Simulation summary

## ZnBeS2 (I-42d)
r2SCAN+rVV10 results
net magnetic moment: 0.00 μB/atom